First-principles data

1. orthorhombic Al2GaZr (No. 69): r2SCAN lattice constant a 5.529 Å, b lattice parameter 5.534 Å, c 9.129 Å, volumetric mass density 5.111 g cm⁻³, nearest-neighbor distance averaged over all atoms 2.764 Å, mean Zr–neighbor distance (12 nearest neighbors) 2.925 Å
2. tetragonal Ga3LaPt (No. 107): HSE06 volume per atom 20.1 Å³ per atom
3. orthorhombic Mo2Si4TaTi (No. 25): PBEsol wavenumber of the lowest-lying optical phonon at the Brillouin zone centre (negative if imaginary) 81.37 cm-1
4. orthorhombic CaI4Sr (No. 65): PBEsol static εr 8.0
5. cubic AuMg3N (No. 221): optB88-vdW K0 90 GPa
6. Ti4AsInN2 (P-6m2): PET-OMat-S (machine-learned potential) volume per atom 13.8 Å³ per atom
7. cubic beryllia (BeO) (No. 216), (001) plane strained biaxially by +3%: HSE06+BSE EB of the lowest-lying direct exciton 0.605 eV, lowest dipole-allowed exciton energy 8.297 eV, refractive index at 589 nm including excitonic effects 1.830 [lab value: unstrained BeO (bromellite (wurtzite type), P63mc): refractive index 1.719 (at 589 nm); unstrained BeO (wurtzite, P63mc): exciton binding energy 175 meV]
8. cubic AlC2SnY6 (No. 225): MACE-MPA-0 (machine-learned potential) (remark: without LO-TO splitting) highest Γ-point phonon frequency 454 cm-1
9. tetragonal SSe3Sr4 (No. 123): MS-PBEl volume per atom 31.0 Å³ per atom
10. tetragonal AlTiZr2 (No. 139): PET-MAD-S 1.6 (machine-learned potential) E_f -0.23 eV/atom
11. tetragonal Mo4Nb3Ta (No. 123): HSE06 volume per atom 16.4 Å³ per atom
12. 3R-niobium(IV) selenide: vdW-DF-cx theoretical bandgap energy 0.00 eV [lab value: NbSe2 (P63/mmc): band gap 0 eV (a metal, no gap)]
13. half-Heusler TiPtGe (F-43m), -1% uniaxial strain along [001]: PBEsol strain energy per atom 0.716 meV/atom, uniaxial normal stress (compression negative) -1.192 GPa
14. tetragonal GaPPd2Sr (No. 107): PBEsol+DMFT largest long-lived d-shell local moment in the paramagnetic state 0.015 Bohr magnetons, largest instantaneous d-shell magnetic moment 0.692 Bohr magnetons, quasiparticle mass renormalization 1.014
15. SrGa2B2N (I4/mmm), at 5 GPa: r2SCAN density of electronic states g(E) within roughly 0.2 eV on either side of the Fermi level 0.186 states/eV per atom
16. rhombohedral SSe3Sn4 (No. 166): r2SCAN (remark: without LO-TO splitting) highest Γ-point phonon frequency 200 cm-1
17. tetragonal Pt4Ta3 (No. 139): MACE-MPA-0 (machine-learned potential) wavenumber of the lowest-lying optical phonon at the Brillouin zone centre (negative if imaginary) 62.06 cm-1
18. cubic MnRuW2 (No. 225): LDA net magnetization 0.26 μB per atom
19. tetragonal CGe2Pb2Zr (No. 119): GAM E_f 1.00 eV/atom
20. tetragonal Al5CoRu4 (No. 123): r2SCAN-L E_f -0.65 eV/atom
21. trigonal NbSeTe3W (No. 156): rVV10 elastic tensor component C44 11.46 GPa, Poisson's ratio (Voigt–Reuss–Hill average) 0.258
22. tetragonal BeBi4CdGe2 (No. 82): r2SCAN density of electronic states g(E) within roughly 0.2 eV on either side of the Fermi level 0.087 states/eV per atom
23. trigonal Al3AsNP (No. 156), +1% [1-100] uniaxial strain: PET-OMAD-S (machine-learned potential) volume per atom 17.6 Å³ per atom
24. trigonal antimony selenide bromide (SbSeBr) (No. 156): r2SCAN+D3(BJ) volume per atom 29.9 Å³ per atom
25. hexagonal tantalum heminitride (Ta2N) (No. 194): r2SCAN volumetric mass density 15.53 g cm⁻³, nearest-neighbor distance averaged over all atoms 2.225 Å, lattice constant a 2.933 Å, c 10.79 Å, mean bond length between the Ta site and its 3 nearest neighbours 2.225 Å [lab value: Ta2N (hexagonal, P63/mmc): density 15.86 g/cm³ (theoretical (X-ray) density)]
26. tetragonal AgCu2Pt (No. 99): PBEsol volume per atom 13.6 Å³ per atom
27. stannite Ag2CdGeSe4 (No. 121): HSE06 theoretical bandgap energy 0.85 eV
28. trigonal Cd5HgTe8Zn2 (No. 156): PBEsol wavenumber of the lowest-lying optical phonon at the Brillouin zone centre (negative if imaginary) 14.35 cm-1, κl,avg (300 K) 2.010 W/(m K), κL (⊥ c, 300 K) 2.209 W/(m K), phonon thermal conductivity along the c-axis at 300 K 1.611 W/(m K), orientation-averaged phonon thermal conductivity at 300 K for isotopically pure material 2.034 W/(m K)
29. rhombohedral Cd5S4Te (No. 160): GW (G₀W₀@r2SCAN) theoretical Eg^dir 0.699 eV [lab value: CdS0.8Te0.2 (alloy, wurtzite, P63mc): optical gap 2.0 eV (film, direct allowed transition, optical transmission)]
30. rhombohedral SSn7Te6 (No. 166): MACE-MPA-0 (machine-learned potential) elastic tensor component C44 32.54 GPa, Poisson's ratio (Voigt–Reuss–Hill average) 0.280, longitudinal sound velocity vl (polycrystalline) 3.301 km s⁻¹, polycrystalline transverse sound velocity 1.823 km s⁻¹, Debye temperature (elastic) 191.5 K
31. trigonal Cs2F6InLi (No. 164): PET-MAD-S 1.6 (machine-learned potential) E_f -3.01 eV/atom
32. cubic CoRuTaZn (No. 216): PET-OMat-S (machine-learned potential) K0 211 GPa